Computed values

monoclinic Bi3ScSe6(10-2) surface (P21/m, no. 11)
functional: r2SCAN+rVV10
surface energy σ: 0.31 J m⁻²

orthorhombic SmPtGa (Pnma, no. 62)
functional: linear response in PBEsol
λ_ep: 0.513

tetragonal MgHgSn2P4 (I-4, no. 82)
functional: HSE06+D3
computed band gap: 1.55 eV

BiSc3S6 (P21/m)
functional: HSE06
computed band gap: 2.41 eV

orthorhombic HfTiO4(111) surface (P21212, no. 18)
functional: r²SCAN
surface energy σ: 1.24 J m⁻²

orthorhombic SrCeO3 (Pnma, no. 62)
functional: HSE06
computed smallest valence-to-conduction band separation at the same k-point: 4.22 eV
computed band gap with SOC: 3.99 eV

SrCaYBiO6 (P-1), (110) surface
functional: r²SCAN
surface energy σ: 1.18 J m⁻²

rhombohedral LiSnCl3 (R3c, no. 161)
functional: HSE06
ω_max(Γ) in HSE06 without LO-TO splitting: 291 1/cm
HSE06 integrated intensity of the strongest infrared band: 334 km/mol per formula unit
ΣI_IR/V (all modes, HSE06): 9.95 km/mol per Å³
HSE06 intensity of the strongest IR band as a share of the total IR intensity: 25 %
HSE06 frequency of the most intense IR mode: 185 1/cm

triclinic HfZr3O8 (P1, no. 1)
functional: r2SCAN+rVV10
E_f: -3.81 eV/atom

tetragonal CaAu2O4 (I41/a, no. 88)
functional: r2SCAN+U
lattice thermal conductivity along the a axis at 300 K from the Boltzmann transport equation with r2SCAN+U: 10.98 W m-1 K-1
κ_lat,b (300 K, BTE, r²SCAN+U): 10.98 W m-1 K-1
phonon thermal conductivity in the c direction at 300 K from the BTE with r2SCAN+U force constants: 11.99 W m-1 K-1
maximum directional κ_L at 300 K from the r2SCAN+U phonon Boltzmann transport equation: 11.99 W m-1 K-1
Λ_50 (r2SCAN+U phonon BTE, 300 K): 70.4 nm
average lattice thermal conductivity of the isotopically pure crystal at 300 K (BTE, r2SCAN+U): 11.35 W m-1 K-1

hexagonal Hf3C2As (P63/mmc, no. 194)
functional: r2SCAN, from the optical spectrum
ω_p,intra: 4.42 eV

NiSbSe (P213)
functional: r²SCAN
shear elastic modulus: 53 GPa
Young modulus: 135 GPa